DFT results

[GGA-PBEsol] WMo [Cmmm], -3% biaxial strain in the (001) plane: density of states within about 0.2 eV of the Fermi energy = 0.539 states/eV per atom, average electron speed at the Fermi level = 7.993 10⁵ m/s, strain energy = 50.19 meV/atom, avg. in-plane stress (+ = tension) = -18.55 GPa
[GGA-PBE] orthorhombic Mo2GeSi3 [Amm2], +0.8% strain applied along the [100] axis: density of states within about 0.2 eV of the Fermi energy = 0.090 states/eV per atom
[GGA-PBE] hexagonal Pd3Ni3GeSi2 [P-6], +0.8% isotropic strain within the (0001) plane: density of states within about 0.2 eV of the Fermi energy = 0.242 states/eV per atom
[WC] ZrTi3N4 [C2/m], +1.5% uniaxial strain along [001], other dimensions held: density of states within about 0.2 eV of the Fermi energy = 0.408 states/eV per atom, strain energy = 3.301 meV/atom, axial stress under uniaxial loading (tensile positive) = 6.825 GPa
[rev-vdW-DF2] PbSiSb2 [R3m]: density of states within about 0.2 eV of the Fermi energy = 0.299 states/eV per atom, average electron speed at the Fermi level = 5.108 10⁵ m/s
[GGA-PBE] trigonal CuZn3O4 [P3m1]: density of states within about 0.2 eV of the Fermi energy = 0.415 states/eV per atom, largest local spin magnetic moment μ_spin = 0.000 μ_B
[r²SCAN] TiMoRu2N2 [P4mm]: density of states within about 0.2 eV of the Fermi energy = 0.731 states/eV per atom
[GGA-PBE] tetragonal YScPb [I4/mmm]: density of states within about 0.2 eV of the Fermi energy = 1.335 states/eV per atom, shear modulus (VRH average) = 34.51 GPa, Young's modulus E in the Hill approximation = 86.81 GPa, elastic stiffness c11 = 91.59 GPa, elastic stiffness c12 = 47.43 GPa, elastic stiffness c13 = 30.74 GPa
[GGA-PBEsol] PbC [R-3m]: density of states within about 0.2 eV of the Fermi energy = 0.334 states/eV per atom, average electron speed at the Fermi level = 7.958 10⁵ m/s
[LDA] L10 NiFe: density of states within about 0.2 eV of the Fermi energy = 0.742 states/eV per atom, average electron speed at the Fermi level = 3.983 10⁵ m/s, spin polarisation in the vicinity of the Fermi level = -4.89 %, largest local spin magnetic moment μ_spin = 2.334 μ_B [measured: Fe0.5Ni0.5 (alloy, Fm-3m): ordered moment 2.54 μB (single crystal, for Fe, 300 K, disordered, neutron scattering)]
[GGA-PBEsol] Cd3In [Immm], -0.8% uniaxial strain along [100]: density of states within about 0.2 eV of the Fermi energy = 0.316 states/eV per atom, average electron speed at the Fermi level = 12.53 10⁵ m/s, axial stress under uniaxial loading (tensile positive) = -0.954 GPa
[GGA-PBEsol] PbHfNP, 2D sheet, -3% in-plane biaxial strain: density of states within about 0.2 eV of the Fermi energy = 0.489 states/eV per atom
[r²SCAN] monoclinic FePt3B4 [Cm]: density of states within about 0.2 eV of the Fermi energy = 0.310 states/eV per atom, spin polarisation in the vicinity of the Fermi level = -14.99 %, largest local spin magnetic moment μ_spin = 1.282 μ_B
[GGA-PBE] rhombohedral Au5Bi [R32] (remark: doubtful): density of states within about 0.2 eV of the Fermi energy = 0.248 states/eV per atom
[GGA-PBE] rhombohedral AgCu2Al [R-3m]: density of states within about 0.2 eV of the Fermi energy = 0.280 states/eV per atom
[LDA] RuCoAl2 [P4/mmm], -1.6% biaxial strain in the (001) plane: density of states within about 0.2 eV of the Fermi energy = 0.553 states/eV per atom, average electron speed at the Fermi level = 4.000 10⁵ m/s
[WC] HfNbWC3 [P3m1]: density of states within about 0.2 eV of the Fermi energy = 0.352 states/eV per atom
[r²SCAN] orthorhombic Ru7Rh [Amm2], +2.4% shear, axes [001] and [100]: density of states within about 0.2 eV of the Fermi energy = 0.823 states/eV per atom, strain energy = 4.548 meV/atom, τ_shear = 4.519 GPa
[revPBE] hexagonal InBi (indium bismuthide) [P6_3/mmc] (remark: doubtful): density of states within about 0.2 eV of the Fermi energy = 0.623 states/eV per atom
[GGA-PBE] rhombohedral IrCoSi4 [R-3m], P = 2 GPa: density of states within about 0.2 eV of the Fermi energy = 0.356 states/eV per atom
[vdW-DF-cx] CrPC [R-3m]: density of states within about 0.2 eV of the Fermi energy = 0.675 states/eV per atom
[GGA-PBEsol] rhombohedral TiTaCo3Al3 [R-3m]: density of states within about 0.2 eV of the Fermi energy = 0.630 states/eV per atom
[r²SCAN] HfZr3N4 [C2/m], -3% uniaxial strain along [100]: density of states within about 0.2 eV of the Fermi energy = 0.301 states/eV per atom, strain energy = 11.88 meV/atom, axial stress under uniaxial loading (tensile positive) = -10.54 GPa
[LDA] monoclinic CrFeCl4 [Cm], +2.4% isotropic strain within the (001) plane: density of states within about 0.2 eV of the Fermi energy = 0.793 states/eV per atom, spin polarisation in the vicinity of the Fermi level = -45.69 %, largest local spin magnetic moment μ_spin = 3.427 μ_B, strain energy = 6.715 meV/atom, avg. in-plane stress (+ = tension) = 2.219 GPa